First-principles data

r²SCAN-L predicts that InGa7 [I4/mmm] (remark: doubtful: the cell and its end members may not have kept one structure) has an energy of mixing from In and Ga in the I4/mmm structure of 17.41 meV/atom.
HSE predicts that ordered In0.625Ga0.375 [Fmmm] (remark: doubtful: the cell and its end members may not have kept one structure) has an energy of mixing from In and Ga in the I4/mmm structure of 35.75 meV/atom.